Simulation summary

crystal, space group, theory, E_f [eV atom⁻¹]
Pb2Pd3Ge, R-3m, PET-MAD-S 1.6 (machine-learned potential), -0.26